Calculated properties

BaSc8SnSb2Te7 (P2/m); DFT-r2SCAN; ρ_calc 5.23 g/cm3; atomisation energy per atom 4.42 eV/atom; density of states at the Fermi level 0.314 per eV per atom
HfTi₂CN₂ (Immm, #71); DFT-r2SCAN; ρ_calc 8.28 g/cm3; energy relative to competing phases 49 meV per atom; atomisation energy per atom 7.13 eV/atom; density of states at the Fermi level 0.32 per eV per atom
Ag₂Pd₂O₇ (Imma, #74); DFT-r2SCAN; ρ_calc 7.23 g/cm3; energy relative to competing phases 114 meV per atom; atomisation energy per atom 3.30 eV/atom; density of states at the Fermi level 0.39 per eV per atom
K₇Nb₈O₂₄ (R3m, #160); DFT-r2SCAN; ρ_calc 4.51 g/cm3; energy relative to competing phases 36 meV per atom; atomisation energy per atom 5.94 eV/atom; density of states at the Fermi level 0.35 per eV per atom